compound	symmetry	system	functional	remark	result
AuBaO$_2$	#194	(11$\bar{2}$0) face, thickness t = 6.3 Å	WC	-	electron work function 4.26 eV
Zr$_2$O	#149	neutral missing O atom (v$_{O}$) (site 1 of 5), supercell of 36 atoms	DFT (PBEsol)	-	D(E) averaged from about 0.4 eV below to about 0.4 eV above E$_F$ 0.459 states/eV per atom
trimanganese silicide	#225	Fe substitutional on Si (Fe$_{Si}$), substituted fraction x = 1/8	PBEsol+DMFT	-	max. long-lived d moment (PM state) 2.449 μB; largest instantaneous d-electron local moment 2.861 μB
WTa$_2$Se$_2$Te$_4$	#156	-	HSEsol	-	D(E) averaged from about 0.4 eV below to about 0.4 eV above E$_F$ 0.451 states/eV per atom
SnAuSc	#189	-	optB88-vdW	-	theoretical band gap 0.00 eV
SnCdK$_2$	#63	neutral Sn-on-Cd antisite (Sn$_{Cd}$), supercell of 32 atoms	hybrid DFT (HSE06)	doubtful: the moment doesn't fit the electron count, so bands are partly filled on this k-mesh	theoretical electronic gap between occupied and empty levels 0.000 eV; net spin magnetic moment per cell 1.002 μB; maximum site-projected spin moment 0.141 μB
2H-gold	-	-	DFT (r2SCAN)	-	D(E) averaged from about 0.2 eV below to about 0.2 eV above E$_F$ 0.283 states/eV per atom; mean magnitude of the group velocity on the Fermi surface 13.42 10⁵ m/s
Y$_4$AsSe$_3$	#221	La substitutional on Y (La$_{Y}$) (next to 2 As and 4 Se), substituted fraction x = 1/16	hybrid DFT (HSE06)	-	D(E) averaged from about 0.4 eV below to about 0.4 eV above E$_F$ 0.399 states/eV per atom